HSEsol+SOC run on As2 B1 Ga2 Sb1 (space group Imm2), (100)-oriented surface, film 9.7 angstroms in thickness finished: valence band maximum below the vacuum level = 5.43 eV